Calculations on 3-hexyne adsorbed on W(110), with half a layer of O in threefold hollows (2×1) (coverage 0.88 per nm², intact) with r²SCAN+rVV10 (remark: a bond of the surface opens) yield a closest bonding distance of adsorbate C to surface W of 2.17 Å and a largest change in d(C–C) from the free to the adsorbed molecule of 0.223 Å.